r2SCAN+rVV10 run on pristine W(110), reaction Hf(MeCp)2Me(OMe) → C14H19HfO* + H* (by C-H scission; Hf(MeCp)2Me(OMe) = methoxo(methyl)bis(methylcyclopentadienyl)hafnium) at a full inhibitor layer of butanethiol (bound by BuSH → C4H9S* + ½ H2; 6.1 per nm²), less one molecule per cell,, lateral cell area: 1.48 nm² (remark: an unconfirmed saddle; the reference layer relaxed to a lower form) finished: Bader atomic charge of the W atom taking part in the reaction, at the transition state = 0.30 e, Bader atomic charge of the C atom taking part in the reaction, at the transition state = -0.23 e, Bader atomic charge of the H atom taking part in the reaction, at the transition state = -0.18 e